Calculated properties

Within DFT (r2SCAN), the Tl_In defect in K2NaInBr4 (space group P2/m, monoclinic) (1 in 4) is found to have a substitution energy E_sub of -0.52 eV. Na substituting for Ca in scheelite-type CaMoO4 (space group I41/a) (1 in 8) was studied in optB86b-vdW (remark: doubtful: it includes the strain energy of another functional's geometry), where its substitution energy E_sub equals 5.52 eV. The Ga_Al defect (next to 6 Al and 8 Ru) in Ru3CuAl4 (space group Pmmm, orthorhombic) (1 in 16) was studied in r2SCAN+rVV10+SOC (remark: doubtful: it includes the strain energy of another functional's geometry), where its substitution energy E_sub equals 0.79 eV. Within SevenNet-l3i5 (machine-learned potential), the In_Si defect in CrB-type yttrium monosilicide (1 in 16) is found to have a substitution energy E_sub of 1.17 eV. Within SCAN, the Bi_Pt defect in cooperite (platinum(II) sulfide) (1 in 16) (remark: doubtful: it includes the strain energy of another functional's geometry) is found to have a substitution energy E_sub of 2.16 eV. S substituting for O (4-fold site) in La2MoO6 (space group I41/acd) (1 in 24) was studied in hybrid DFT (HSE06) (remark: doubtful: it includes the strain energy of another functional's geometry), where its substitution energy E_sub equals 4.17 eV. The Te_Sb defect (site 1 of 7) in In7GaAsSb7 (space group Cm, monoclinic) (1 in 21) was studied in DFT (r2SCAN) (remark: doubtful), where its substitution energy E_sub equals -0.06 eV. Within DFT (PBEsol), the Ni_Rh defect in TaMn4Rh (space group F-43m, cubic) (1 in 4) is found to have a substitution energy E_sub of 0.70 eV. The Mo_Cd defect in chalcopyrite cadmium germanium arsenide (space group I-42d, tetragonal) (1 in 8) was studied in hybrid DFT (HSE06) (remark: doubtful: it includes the strain energy of another functional's geometry), where its substitution energy E_sub equals 2.27 eV. Within r2SCAN+rVV10, the Co_Ir defect in Sr2CaIr (space group Pnma, orthorhombic) (1 in 8) is found to have a substitution energy E_sub of 2.33 eV. Within PET-OMat-S (machine-learned potential), the P_Ge defect in CaMgGe (space group Pnma, orthorhombic) (1 in 8) is found to have a substitution energy E_sub of -0.66 eV. The Nb_Sc defect (14-fold site) in Sc3VRu4 (space group P4/mmm, tetragonal) (1 in 12) was studied in r2SCAN+SOC (remark: doubtful: it includes the strain energy of another functional's geometry), where its substitution energy E_sub equals -0.16 eV.